crystal, symmetry, case, functional, remark, result
clean (1-102)-oriented α-Al2O3 surface, -, "Cl atom (bonded to Si, and to Al of the surface) of intact adsorbed SiMe3Cl, coverage 0.82 per nm²", PBEsol ΔSCF on r2SCAN+rVV10 geometries, "not checked against measurements; at best metastable, as a reacted form is lower", Cl 2p3/2 binding energy minus that of Cl bonded to Si in gaseous SiMe3Cl 0.16 eV
C-type Y2O3, -, "F–Zr complex (FO–ZrY), charge -1, spin 1/2, on the Y site with 6 O at a mean 2.28 Å, about C1 symmetry, nucleus: Y with 6 O at 2.23 to 2.36 Å, 3.76 Å from the atom with the most spin", DD-PBE0 on HSE06 geometries, "hardly checked against measurements for such a metal; the orbital term is left out, and may be large; the isotropic part lacks core polarization", ⁸⁹Y isotropic hyperfine coupling constant -18.0 MHz; A_dip(⁸⁹Y) (A∥ = A_iso + 2A_dip) -2.52 MHz
bare InP(110), -, "etch step *InF + F2(g) → *InF-F + F (on 1 P), where F is shared with In (F2 splitting its F-F bond; once the site has reacted with 1 F2), 1.47 nm² cell", r2SCAN+rVV10, not checked against measurements; a barrierless path may exist; a higher saddle may lie on the way; a lower path may exist; the saddle covers only a later part of the step, Ea from the initial state of the path 0.11 eV; energy of the TS referenced to the separated reactants -5.90 eV
"initially bare cubic TaN(100), then modified (added O: 5.2 per nm²)", -, "recoil ejection of O from the surface, kick along the outward normal to the O atom, which has 2 O-Ta bonds to the surface and is outermost, 0.77 nm² cell at 0 K", r2SCAN molecular dynamics, "not checked against measurements; r2SCAN probably overstates the slab's magnetism; from the kinematics of one elastic head-on hit from behind, so not a sputtering threshold", minimum He projectile energy E_min for the threshold recoil 13.5 eV; minimum Ne projectile energy E_min for the threshold recoil 8.74 eV; minimum Ar projectile energy E_min for the threshold recoil 10.6 eV; minimum Kr projectile energy E_min for the threshold recoil 16.0 eV; minimum Xe projectile energy E_min for the threshold recoil 22.3 eV; knock-on threshold (incident electron energy) 59.4 keV
interstitial H in amorphous In-Ge oxide (In:Ge = 5:1), -, 155-atom sample no. 6, HISS, a learned potential made the glass; not checked against measurements, "(+1/-1) transition level below the conduction band minimum (most stable site for each charge state, hydride only for charge -1) -0.88 eV; trap depth below EC of the (+1/-1) level, with the energetically preferred site taken for each charge -0.85 eV"
"TiN(111), with a full layer of O in the places of the next N", -, "recoil ejection of N from the surface, kick along the outward normal to the N atom, which has 6 N-Ti bonds to the surface and lies 2.18 Å below the highest atom, 0.93 nm² cell at 0 K, one trajectory after a recoil of 18.31 eV", r2SCAN molecular dynamics, -, atomic-sphere-projected spin magnetic moment of the nitrogen at 3.46 fs into the trajectory 0.00 μB; atomic-sphere-projected spin magnetic moment of the nitrogen at 7.37 fs into the trajectory 0.00 μB; atomic-sphere-projected spin magnetic moment of the nitrogen at 11.29 fs into the trajectory 0.00 μB; atomic-sphere-projected spin magnetic moment of the nitrogen at 16.64 fs into the trajectory 0.00 μB; atomic-sphere-projected spin magnetic moment of the nitrogen at 22.4 fs into the trajectory 0.00 μB; atomic-sphere-projected spin magnetic moment of the nitrogen at 28.17 fs into the trajectory 1.00 μB
monoclinic HfO2, P21/c, "F on O's site next to Lu on Hf's site, charge -1, spin 1/2, on the O site with 3 Hf at a mean 2.08 Å, about C1 symmetry, nucleus: Hf with 7 O at 2.05 to 2.24 Å, 3.38 Å from the atom with the most spin", PBEsol on HSE06 geometries, "hardly checked against measurements for such a metal; the orbital term is left out, and may be large; the isotropic part lacks core polarization", A_iso(¹⁷⁷Hf) 16.5 MHz; ¹⁷⁷Hf anisotropic hyperfine parameter b (A∥ = a + 2b) -1.17 MHz
Ru-Al compound RuAl, Pm-3m, "interstitial N paired with interstitial O, CsCl type structure, 108-site supercell, 2.42 Å apart, sharing 1 host neighbour, N beside 2 Al and 4 Ru, O beside 2 Al and 2 Ru", r²SCAN, -, change in total relaxation volume on association of the two defects 0.8 Å³; largest displacement among the host lattice atoms 0.38 Å; N Bader charge -1.66 e; closest N-Al contact 1.81 Å; O Bader charge -1.39 e; closest O-Al contact 1.77 Å
V_O–F complex near the a-HfO2/a-Al2O3 interface, -, 0.1 Å into the amorphous Al2O3 from interface 1, HSE06, one site in one model; includes a wider rearrangement of the stack; not checked against measurements, "energy required to remove the F atom to a free atom, with the Fermi level at the CBM of amorphous HfO2 4.78 eV"
clean (2 × 1) Si(001) surface, -, "band of the Si-Ge stretch of GeH3 bonded to Si (mixed with the motion of the slab's own bonds; one mode per cell) at the reacting site after the step GeH4(g) → GeH3* + H* (at the two atoms of one dimer (bare Si and bare Sn)), 2.4 nm² cell", r2SCAN+rVV10, "the product may have lower forms; less sure, as it couples to atoms that were held", contribution of the assigned motion to the band 58 %
H-capped Ge(110) (H:Ge = 1:1 in the top layer) carrying 17.7 adsorbed O per nm², -, 1.36 nm² cell, r2SCAN+rVV10, "a rebuilt layer, which a real surface needn't reach; this method missed its lab check on level shifts", "E_VBM − E_vac for the upper half of the slab -7.10 eV; lowest unoccupied eigenvalue of the upper half of the slab, aligned to the vacuum level -5.11 eV"
amorphous ternary oxide containing indium and gallium in a mole ratio of 1 to 5, -, "O atom (bonded to 1 In and 2 Ga at 1.91 to 2.13 Å), defect-free, quenched sample 8", r²SCAN, such values missed their lab check; a learned potential made the glass, ¹⁷O QCC (C_Q) 6.76 MHz; quadrupole asymmetry parameter η 0.25
reaction 5 Ti(CH3)Cl3(g) + 18 SiH3N(CH3)2(g) → Ti5Si3(s) + 18 CH3NCH2(g) + 15 SiH3Cl(g) + 11 H2(g) + 5 CH4(g), -, -, optB88-vdW//rev-vdW-DF2, "this method missed its lab check, putting depositions too far uphill", electronic contribution to the reaction energy 24.27 eV; Gibbs free energy of reaction at 200 °C and 1 bar partial pressure of each gas 5.38 eV; Gibbs free energy of reaction at 300 °C and 1 bar partial pressure of each gas 2.08 eV; Gibbs free energy of reaction at 400 °C and 1 bar partial pressure of each gas -1.25 eV
"AlN(10-10), with one NH2 on each top Al and one H on each top N", -, "band of the free N-H stretch of hydrogen-bonded NH2 bonded to Al (one mode per cell) at the reacting site before the step N-H* + N-Hf(NH2)3* → (N)2Hf(NH2)2* + NH3 (earlier: HfCl4 binds at N-H and loses Cl as HCl, then NH3 replaces the grafted group's Cl with NH2, releasing HCl (three times)), 0.9 nm² cell", r2SCAN+rVV10, -, harmonic normal-mode frequency 3579 cm^-1; harmonic wavenumber ν̃ of the deuterated analogue (D instead of H) 2624 cm^-1
"initially bare ZrN(100), after adsorbing 4.8 O per nm²", -, "reaction H2O(g) → O(surface) + H2(g), 0.84 nm² cell", rev-vdW-DF2//r2SCAN+rVV10, "not checked against measurements; a rebuilt layer, which a real surface needn't reach", mean reaction energy between zero coverage and this coverage -1.49 eV
gas-phase abstraction SiH(N(CH3)2)3 + O → Si(N(CH3)2)3 + OH, -, -, ωB97M-V on a saddle from the learned potential OrbMol-v2, not checked against measurements; DFT didn't confirm this saddle, "electronic energy of the transition state with respect to the separated reactants, triplet pathway -12.0 kJ/mol"
Ga at the Al site near the GaN(0001) interface with Al2O3 on top, -, "4.8 Å into the amorphous Al2O3 from interface 1, the Ga face, (0001), of GaN against Al2O3, at a site bonded to 4 O", HISS, one site in one model; a metastable level in HSE06; the same calculation in HSE06 missed its lab check, "Et − Ev (-1/-2), GaN 3.46 eV"
adsorbed Hf(NH)F2 on Hf/N-terminated HfN(100), -, -, rev-vdW-DF2, -, smallest bond length between Hf of the adsorbate and N of the surface 2.28 Å; nearest-neighbor distance from adsorbate Hf to surface Hf 3.17 Å; smallest bond length between F of the adsorbate and Hf of the surface 2.17 Å; smallest bond length between N of the adsorbate and Hf of the surface 2.10 Å; max. Hf-F bond length (adsorbate) 2.09 Å; d(Hf–N) in the adsorbate 1.99 Å
amorphous In-Zn oxide (In:Zn = 1:2), -, "O atom (bonded to 3 In and 1 Zn; 3.27 Å from the defect) at interstitial H (charge -1; as a hydroxyl; nearest metals Zn at 2.3 Å, Zn at 2.5 Å, In at 2.6 Å, In at 2.6 Å and In at 2.8 Å)", r²SCAN, "not checked against measurements; a learned potential made the glass; it may ionize in a larger cell; metals trap two of the electrons, and in HSE06 such forms are almost never as stable as charge +1; includes a lasting rearrangement of the glass; without the cell's charged background, about 0.2 eV higher per unit of positive charge; with the core hole its sign may differ", initial-state O 1s binding energy relative to the average for oxygen in the defect-free film -0.05 eV; initial-state O 1s core-level shift (CLS) from the same atom's binding energy in the pristine structure 0.32 eV
monoclinic ZrO2, P21/c, "Au on Zr's site, net spin 0 μB at charge +1 and 1 μB at charge 0", DD-r2SCAN, one charge is never the lowest (negative U); from an extrapolated curve; such values missed their lab check, "lattice relaxation energy in charge state +1, starting from the relaxed structure of charge state 0 3.50 eV"
α-cristobalite SiO2(101) surface with 2.4 OSi(CH3)3 and 2.4 OH groups per nm², -, "Hf atom (in a molecule with no bond to the surface; bonded to 4 O) of intact adsorbed Hf(OMe)4, coverage 0.61 per nm²", PBEsol ΔSCF on r2SCAN+rVV10 geometries, not checked against measurements; one of several forms of this termination; less sure for a transition metal in a compound, core-level Hf 4f7/2 binding-energy shift relative to Hf bonded to 4 O in gaseous Hf(OMe)4 -0.40 eV
surface reaction SiBrI_ads → SiI_ads + Br_ads on C54-type TiSi2(131) terminated by both Si and Ti atoms (axis convention a < b < c), -, -, harmonic transition-state theory on RPBE//rev-vdW-DF2, further bonds break past the saddle, "log10 of the reverse rate constant in s⁻¹ at 300 °C, per site at unit coverages 6.6"
zinc oxide ZnO, -, "Os substitutional on Zn (OsZn), charge +1, spin 3/2, about Cs symmetry, nucleus: O with 3 Zn at 1.95 to 1.97 Å and 1 Os at 2.25 Å, 2.25 Å from the atom with the most spin", HSE06, the ground state is unsure, ¹⁷O A_iso -41.6 MHz; ¹⁷O anisotropic hfi parameter (A∥ − a)/2 -5.17 MHz; ¹⁷O CQ 1.37 MHz; η 0.14; local spin population from Voronoi analysis 0.166 electrons; s-orbital spin population in the atom's PAW sphere 0.015 electrons
"SiCl4(ads) → SiCl3(ads) + Cl(ads) on NbSi2(10-12) (Si termination, I precoverage 5.2 nm⁻²)", -, 1.53 nm² cell, optB88-vdW//rev-vdW-DF2, the same calculation in rev-vdW-DF2 missed its lab check on clean surfaces' barriers; the surface itself rearranges, "forward barrier Ea,fwd, referenced to the adsorbed reactant 1.26 eV; energy of the activated complex relative to the reactant in the gas phase 0.65 eV; transition-state destabilization relative to the clean surface, both energies referenced to the gas (positive = less stable) 0.67 eV"
"attack by H2O2, with retention of its O–O bond, that ruptures the Ti–O bond of a Ti(OH)F2-OTi(OH)3 cluster representing TiO2 in aqueous medium", -, "3 further explicit waters, etchant at 1 mol/L, a path on which the metal first binds the new group", PBE0-D3(BJ)/SMD//B3LYP-D4, "this method missed its lab check; includes the metal's uptake of water; the metal may hold too few waters; forms with a further bridge, which can be much lower, were left out", IM3 free energy (ΔG) measured from the separate reactants at 25 °C with a new group other than water attached to the metal before bond cleavage -41.4 kJ/mol; ΔG‡ of TS4 (Ti–O bond scission) measured from the separated reactants at 25 °C 3.1 kJ/mol; free energy of the product complex with respect to the isolated reactants at 25 °C -22.5 kJ/mol
amorphous indium gallium zinc oxide with an atomic ratio of In:Ga:Zn = 3:2:1, -, "Ga atom (bonded to 4 O; 3.90 Å from the defect) at an O vacancy holding two H (charge 0; as two H on metals; the missing O was bonded to 1 In, 1 Ga and 1 Zn; nearest metals Ga at 1.8 Å, Zn at 1.9 Å, In at 2.2 Å, Ga at 3.2 Å and Ga at 3.5 Å)", r²SCAN, not checked against measurements; a learned potential made the glass; with the core hole its sign may differ, initial-state Ga 1s binding energy relative to the average for gallium in the defect-free film 0.35 eV; initial-state Ga 1s core-level shift (CLS) from the same atom's binding energy in the pristine structure -0.04 eV
beta-Si3N4, P63/m, "C–Ti complex (CSi–TiSi), charge +1, spin 1/2, about C1 symmetry, nucleus: Si with 4 N at 1.72 to 1.73 Å, 1.72 Å from the atom with the most spin, the higher in isotropic coupling's size of 2 such", PBEsol on HSE06 geometries, -, local spin population from Voronoi analysis 0.009 electrons
conversion of aqueous [Sn(NO3)(H2O)3]⁺ and NO3⁻ into dissolved [Sn(NO3)2(H2O)2] plus H2O, -, "ligand, in any protonation state: nitrate", PBE0-D3(BJ)/SMD//B3LYP-D4 with no outer waters, the same calculation in ωB97M-V/SMD missed its lab check; the method's mean absolute error on like measurements is 10.0 log units, base-10 logarithm of the binding constant K at 25 °C 1.2
amorphous ternary oxide containing indium and zinc in a mole ratio of 2 to 1, -, "O atom (bonded to 2 In and 1 Zn; to 2 In and 2 Zn without the defect; 2.95 Å from the defect) at an O vacancy holding two H (charge +2; as one H on metal and a hydroxyl; the missing O was bonded to 3 In and 1 Zn; nearest metals In at 2.1 Å, In at 2.1 Å, In at 2.6 Å, Zn at 2.9 Å and In at 3.2 Å)", LAK on r2SCAN geometries, such values missed their lab check; a learned potential made the glass, ¹⁷O QCC (C_Q) 5.31 MHz
reaction Ir(C2H4)2(acac)* + H* → Ir(C2H4)2* + Hacac* on Ir(100), -, "Hacac: acetylacetone (enol), acac: acetylacetonate", rev-vdW-DF2, this method puts whole depositions too far uphill; a bond is so stretched that an adsorbate may be little more than its pieces, energy of reaction with all species adsorbed separately -1.05 eV
a single Nb adatom on Rh(111), -, unreacted with the surface, RPBE, the same calculation in r2SCAN+rVV10 missed its lab check, "−E_ads, relative to the free atom (positive for stable adsorption) 6.37 eV"
bare Ta(110), -, "ordered monolayer of the sulfonic acid C12H26O3S (R-SO3H → RSO3* + ½ H2, R = dodecyl)", r2SCAN+rVV10 on rev-vdW-DF2 geometries, this kind of calculation missed its lab check, "surface density that minimises the energy per adsorbed molecule (3.72, 4.35 and 5.21 compared) 3.72 molecules/nm²"